First-principles data

ordered Cd0.25Hg0.75S (Amm2) was studied in CAM-B3LYP (remark: doubtful: it includes the strain energy of another functional's geometry), where its HgS–CdS mixing energy (P42/mnm endmembers as reference) equals 1.542 meV per atom.